Fe₂Si [P-3m1] by r2SCAN meta-GGA → net moment 0.00 μB per atom
In₂Sc₃Se₆ [C2/m] by r2SCAN+rVV10 → net moment 0.00 μB per atom
HfNiP [Pnma] by r2SCAN meta-GGA → net moment 0.00 μB per atom
Bi₄Sc₅Te [I4/m] by rev-vdW-DF2 → net moment 0.00 μB per atom
CdGeO₃ ilmenite by HSE06+D3 → net moment 0.00 μB per atom
As₈Te₃ [R-3m] by r2SCAN+D4 → net moment 0.00 μB per atom
InSiSe3 [R-3] by r2SCAN+rVV10 → net moment 0.00 μB per atom
Mn3Ni9Ga4 [Pm-3m] by r2SCAN meta-GGA → net moment 0.95 μB per atom
In₂S₃TeZn [P2/m] by r2SCAN+rVV10 → net moment 0.00 μB per atom
Mg₃Ni₂Sc₂ [Cmmm] by r2SCAN meta-GGA → net moment 0.00 μB per atom
shandite Ni₃S₂Sn₂ by r2SCAN+rVV10 → net moment 0.00 μB per atom
BO₆Sc₃ [Cmc2₁] by r2SCAN+rVV10 → net moment 0.00 μB per atom
AuRh₂Zr [P4/mmm] by GGA-PBEsol → net moment 0.00 μB per atom
SrW2O6 [C2/m] by HSE06 hybrid DFT → net moment 0.00 μB per atom
Ag₂PbSe₂Te [Cmc2₁] by HSE06+D3 → net moment 0.00 μB per atom
ordered Mg₀.₂₅Zn₀.₇₅S [P-43m] by HSE06 hybrid DFT → net moment 0.00 μB per atom
AsInTe₃ [P2₁/m] by rev-vdW-DF2 → net moment 0.00 μB per atom
CuZr [Cm] by r2SCAN meta-GGA (remark: the magnetic order is undecided) → net moment 0.05 μB per atom
Ba₄Bi₃ [I-43d] by r2SCAN+rVV10 → net moment 0.00 μB per atom
Pd12Cu6Sb [R-3] by r2SCAN+rVV10 → net moment 0.00 μB per atom
Al₂O₁₂Si₄ [P-1] by r2SCAN+rVV10 → net moment 0.00 μB per atom
RuTa₈ [I4/mmm] by r2SCAN+rVV10 → net moment 0.00 μB per atom
Fe6Co [R-3m] by r2SCAN meta-GGA → net moment 2.50 μB per atom
Co7Ni2 [P-31m] by r2SCAN meta-GGA → net moment 1.58 μB per atom
Sc3Al [P63/mmc] by r2SCAN meta-GGA → net moment 0.41 μB per atom
Al₄Ir₃Tc [Pmmm] by r2SCAN meta-GGA (remark: the magnetic order is undecided) → net moment 0.09 μB per atom
HfPTi₂ [Cmcm] by r2SCAN meta-GGA → net moment 0.00 μB per atom
GaPd₄Sn [Pmn2₁] by OFR2 → net moment 0.00 μB per atom
F₆Ga₂Zr [P-3m1] by HSE06+D3 → net moment 0.00 μB per atom
CdZnSn2Sb4 [I-4] by r2SCAN+rVV10 → net moment 0.00 μB per atom
O₃RbV [Pbcm] by r2SCAN+rVV10 → net moment 0.00 μB per atom
BCdLiO₃ [P-1] by r2SCANh → net moment 0.00 μB per atom